DFT results

formula & space group & case & method & result \\
\hline
K3Ga3Sn12Ge8 & Pm-3n & - & DFT (r2SCAN) & K0 46 GPa \\
BaNd2MnSeS4 & I4/mcm & wavelength: 193 & HSE06 with independent particles & HSE06 absorption coefficient at 193 nm 122.45 per μm; ion-clamped IPA dielectric constant computed on HSE06 bands 6.27 \\
LuYInSbO7 & Imma & - & DFT (r2SCAN) & V/N 12.7 Å^3/atom \\
IrSi2 & Cmce & - & rev-vdW-DF2 & V/N 14.9 Å^3/atom \\
Ba3O2Te & Pmmn & - & r2SCAN+rVV10 & mass density 5.62 g/cc; E_hull (compound itself excluded from the hull) 85 meV atom⁻¹; cohesion energy 5.02 eV atom⁻¹ \\
Ba3AlO4F(010) slab & Pnma & - & DFT (r2SCAN) & ionization potential (IP) 3.43 eV \\
V2WO8 & P21/c & temperature: 300 & r2SCAN+U & maximum directional κL at 300 K from the r2SCAN+U phonon Boltzmann transport equation 2.45 W/mK; orientation-averaged κph at 300 K with all elements monoisotopic (Boltzmann transport, r2SCAN with a Hubbard U correction) 2.11 W/mK; four-phonon contribution to the total scattering rate of heat-carrying phonons at 300 K (BTE, r2SCAN+U) 12.7 %; mean free path at which the normalized cumulative κph reaches 0.5 at 300 K in r²SCAN+U BTE calculations 10.9 nm; r2SCAN+U phonon thermal conductivity in the a direction at 300 K from Boltzmann transport theory 2.14 W/mK; lattice thermal conductivity along the b axis at 300 K (BTE, r2SCAN+U) 2.34 W/mK \\
Sc2Sn3TeO12 & Cmmm & - & DFT (r2SCAN) & formation energy -2.26 eV atom⁻¹ \\
Bi2TeS2 & R3m & - & hybrid DFT (HSE06) & calculated band gap 1.33 eV \\
Nb2BS MAX phase & - & - & DFT (r2SCAN) & mass density 6.68 g/cc; E_hull (compound itself excluded from the hull) -12 meV atom⁻¹; cohesion energy 6.52 eV atom⁻¹; total density of states (TDOS) at EF 0.32 per eV per atom \\
KNa3InGa3BiSb15 & Pm & temperature: 600, bands: hse06, carriers: electrons, doping: 19 & perturbation theory (r2SCAN) & ε∞ used in AMSET 14.0 \\
Sc2TiN3 & I4/mmm & - & DFT (r2SCAN) & mass density 4.67 g/cc; E_hull (compound itself excluded from the hull) 22 meV atom⁻¹; cohesion energy 6.60 eV atom⁻¹; total density of states (TDOS) at EF 0.23 per eV per atom \\
MgZn2InO4 & I-42m & - & DFT (r2SCAN) & formation energy -1.78 eV atom⁻¹ \\
HfAs2S2 & R-3m & - & r2SCAN+rVV10 & formation energy -1.07 eV atom⁻¹ \\
Ra2PdV2O8 & C2/m & - & DFT (r2SCAN) & V/N 18.6 Å^3/atom \\
Cu2SiO4 & P42/mcm & - & r2SCAN+U & calculated band gap 2.16 eV \\
pyrite-type MgTe2 & - & temperature: 300, mass of: Mg, mass: 60.0 & Boltzmann equation in r2SCAN+rVV10, with Mg's mass set to 60 & coherence fraction κC/(κP + κC) at 300 K from r2SCAN BTE calculations with one element's mass modified 4.00 %; r2SCAN BTE 4ph share of heat-carrying phonon scattering at T = 300 K with mass substitution on one element 6.9 %; Λ50 at 300 K (phonon BTE, r2SCAN, mass of one element changed) 42.2 nm; BTE-calculated LTC along the a axis at 300 K using r2SCAN with one element assigned a different mass 2.79 W/mK; κl,b (300 K, BTE, r2SCAN, mass substitution on one element) 2.79 W/mK; c-axis lattice thermal conductivity at 300 K from the Boltzmann transport equation in r2SCAN with the atomic mass of one element altered 2.79 W/mK \\
GeSi2O6 & P32 & - & G0W0 from r2SCAN (with r2SCAN's spin-orbit coupling added) & calculated G0W0+SOC direct band gap 8.40 eV; lowest direct bandgap relative to the fundamental bandgap (one-shot GW with spin-orbit interaction) 0.00 eV \\
Be4B6O12S & R3c & - & DFT (r2SCAN) & K0 201 GPa \\
Sc3ZrRh4SbTe3 & P-42m & - & Meep, on r2SCAN with the gap of HSE06 & wire-grid polarizer extinction ratio at 365 nm 47.6 dB; transmittance of the wire-grid polariser at a wavelength of 365 nm 60 % \\
Hf4O5N2 & I4cm & - & DFT (r2SCAN) & formation energy -3.10 eV atom⁻¹ \\
TiAl3-type TaPd3(114) slab & - & - & DFT (r2SCAN) & vacuum work function 4.55 eV \\
quaternary Heusler TiFeCoAl & - & - & DFT (r2SCAN) & mass density 6.59 g/cc; E_hull (compound itself excluded from the hull) -14 meV atom⁻¹; cohesion energy 4.88 eV atom⁻¹ \\
Li3Pb2Lu3Te8 & R-3m & - & r2SCAN+rVV10 & K0 38 GPa \\